sodium copper indium telluride (NaCuIn2Te4) (I-4) was studied in r2SCAN, where its enthalpy of formation equals -0.52 eV per atom.
Within r2SCAN, scandium zirconium nitride (Sc3ZrN4) (Cmmm) is found to have an enthalpy of formation of -2.17 eV per atom.
CuSc3O5 (C2/c) was studied in r2SCAN+U, where its enthalpy of formation equals -3.29 eV per atom.
Within r2SCAN, MnLa2BaTeS4 (I4/mcm) is found to have an enthalpy of formation of -2.04 eV per atom.